ZnMgO2 in C2/m, #12 was studied in r2SCAN meta-GGA (remark: doubtful), where its hole eff. mass (directional harmonic avg.) equals 1.054 m₀.

Within DFT (PBE), AlGa2N3 in C2/m, #12 is found to have a hole eff. mass (directional harmonic avg.) of 0.665 m₀.

Within r2SCAN meta-GGA, TaAlPb2O6 in P4/mmm, #123 is found to have a hole eff. mass (directional harmonic avg.) of 0.503 m₀, a modulus of rigidity (Hill average) of 118.0 GPa, an E_VRH of 295.5 GPa, a C11 of 377.2 GPa and a C12 of 116.3 GPa.

Within rVV10, Sn3PtS8 in P-3m1 (on the lattice of Sn3PtSe8) is found to have a hole eff. mass (directional harmonic avg.) of 1.489 m₀, a modulus of rigidity (Hill average) of 11.56 GPa, an E_VRH of 25.67 GPa, a C11 of 78.15 GPa and a C12 of 13.26 GPa.

Within r2SCAN meta-GGA, K3InCl6 in Fm-3m (at 1.5 GPa) (remark: doubtful) is found to have a hole eff. mass (directional harmonic avg.) of 1.947 m₀.

Mg2HfTiO6 in I4mm was studied in DFT (PBEsol) (remark: doubtful), where its hole eff. mass (directional harmonic avg.) equals 2.321 m₀.

Within DFT (PBEsol), Ba3ZrSn2O9 in Cmmm (remark: doubtful) is found to have a hole eff. mass (directional harmonic avg.) of 1.110 m₀.

KScSTe in Pmm2 was studied in r2SCAN meta-GGA (remark: doubtful), where its hole eff. mass (directional harmonic avg.) equals 0.746 m₀.

Within DFT (PBE), AlGa5N6 in Cm, #8 (+3% biaxial strain in (001), no Poisson relaxation) is found to have a hole eff. mass (directional harmonic avg.) of 0.398 m₀, an elastic strain energy of 24.91 meV/atom and a mean in-plane stress σ∥ (positive = tensile) of 10.92 GPa.

MoCuCsS4 in F-43m, #216 was studied in vdW-DF-cx (remark: doubtful), where its hole eff. mass (directional harmonic avg.) equals 5.284 m₀.

Within optB88-vdW, Si2GeO6 in C2, #5 (remark: doubtful) is found to have a hole eff. mass (directional harmonic avg.) of 3.572 m₀.

Within PBEsol+D3, thiogallate-type cadmium thioaluminate (remark: doubtful) is found to have a hole eff. mass (directional harmonic avg.) of 1.481 m₀.